formula, case, functional, remark, result
NH₂NH adsorbed on Ru(0001) with a precoverage of 5.9 NH nm⁻², in-plane cell area 1.02 nm², optB88-vdW//rev-vdW-DF2, the same calculation in rev-vdW-DF2 missed its lab check on clean surfaces, "formation energy with NH₃(g) and H₂(g) as reference states 0.62 eV; E_ads − E_ads(clean surface), positive if weaker 0.54 eV"
Sc(CH₃C(CH₂)CH₃)I2 adsorbed on a (111)-oriented Al₃Sc substrate with a mixed Al/Sc terminating layer, -, rev-vdW-DF2, this method missed its lab check, "energy of formation from Sc(s), CH₄(g), HI(g) and H₂(g) -2.81 eV"